First-principles data

| Formula | Case | Method | Remark | Result |
|---|---|---|---|---|
| bare AlN (10-10) substrate | surface N atom (bonded to 3 Al, and to B of the adsorbate; 0.1 Å below the adsorbate-free surface's top heavy atom) beside intact adsorbed BF3, surface coverage 1.08 nm⁻² | r2SCAN ΔSCF on r2SCAN+rVV10 geometries | its lab check passed, but had no case like this; at best metastable, as a reacted form is lower; a bond of the surface opens | binding energy E_b of the nitrogen 1s level with respect to the vacuum level of the surface without adsorbates (calibrated to one measured line) 401.92 eV; ΔBE(N 1s) vs. the substrate peak 0.81 eV; initial-state contribution to the substrate-referenced nitrogen 1s binding-energy shift 0.42 eV; final-state term of ΔE_B(N 1s) relative to the substrate peak 0.39 eV |
| hydroxylated monoclinic HfO2(-111), with 2.3 terminal OH and 2.3 bridging OH per nm² | N atom (bonded to H, and to O and 2 Hf of the surface) of intact adsorbed NH, coverage 0.76 per nm² | HSE06 ΔSCF on r2SCAN+rVV10 geometries | its lab check passed, but had no case like this | binding energy E_b of the nitrogen 1s level with respect to the vacuum level of the surface without adsorbates (calibrated to one measured line) 404.55 eV |
| Cu(100) (clean surface) | N atom (in C6H18N3Ti; bonded to 2 C and Ti; one of 2 alike) of the adsorbed product of the step Ti(NMe2)4 → Ti(NMe2)3* + NMe2*, surface coverage 0.99 nm⁻² | PBEsol ΔSCF on r2SCAN+rVV10 geometries | its lab check passed, but had no case like this; the product may have lower forms | N 1s binding energy (referenced to the Fermi level, calibrated to one measured line) 398.24 eV |
| α-cristobalite SiO2(101) surface with 4.9 single silanol groups per nm² | N atom (in C8H23N4Ta; bonded to 2 C and Ta) of the adsorbed product of the step O-Ta(NMe2)4* + H → O-Ta(NMe2)3(NMeCH2)* + H2 (earlier: Ta(NMe2)5 binds at O-H and loses NMe2 as HNMe2), surface coverage 0.61 nm⁻² | r2SCAN ΔSCF on r2SCAN+rVV10 geometries | its lab check passed, but had no case like this; the product may have lower forms | binding energy E_b of the nitrogen 1s level with respect to the vacuum level of the surface without adsorbates (calibrated to one measured line) 403.83 eV |
| β-Si3N4(0001) (6.0 NH2/nm², 6.0 NH/nm²) | N atom (in Cl5H5HfN3Si2; bonded to H, Si and Hf) of the adsorbed product of the step Hf-N-H* + Si2Cl6 → Hf-N-Si(SiCl3)Cl2* + HCl (earlier: HfCl4 binds at N-H and loses Cl as HCl, then NH3 replaces the grafted group's Cl with NH2, releasing HCl (three times); SiCl3 = trichlorosilyl), surface coverage 0.67 nm⁻² | r2SCAN ΔSCF on r2SCAN+rVV10 geometries | its lab check passed, but had no case like this; the product may have lower forms | binding energy E_b of the nitrogen 1s level with respect to the vacuum level of the surface without adsorbates (calibrated to one measured line) 400.16 eV; ΔBE(N 1s) vs. the substrate peak -0.26 eV; initial-state contribution to the substrate-referenced nitrogen 1s binding-energy shift -0.40 eV; final-state term of ΔE_B(N 1s) relative to the substrate peak 0.14 eV |
| bare MgO (100) substrate | N atom (bonded to C and W) of intact adsorbed W(NtBu)2(NMe2)2, surface coverage 0.57 nm⁻² | PBEsol ΔSCF on r2SCAN+rVV10 geometries | its lab check passed, but had no case like this; less sure, as electrons probably drifted into a level that the hole pulls down | binding energy E_b of the nitrogen 1s level with respect to the vacuum level of the surface without adsorbates (calibrated to one measured line) 401.78 eV |
| bare RuAl (110) substrate | N atom (bonded to 2 H and C, and to Ru of the surface) of intact adsorbed EtNH2, surface coverage 1.00 nm⁻² | r2SCAN ΔSCF on r2SCAN+rVV10 geometries | its lab check passed, but had no case like this | N 1s binding energy (referenced to the Fermi level, calibrated to one measured line) 399.99 eV |
| OH/H-terminated Ge(100)-(2×1) (one of each per dimer, all OH on the same side of the dimer row) | N atom (in C8H24N4Ta; bonded to 2 C and Ta; one of 4 alike) of the adsorbed product of the step O-H* + Ta(NMe2)5 → O-Ta(NMe2)4* + HNMe2, surface coverage 0.78 nm⁻² | PBEsol ΔSCF on r2SCAN+rVV10 geometries | its lab check passed, but had no case like this; the product may have lower forms | binding energy E_b of the nitrogen 1s level with respect to the vacuum level of the surface without adsorbates (calibrated to one measured line) 402.63 eV |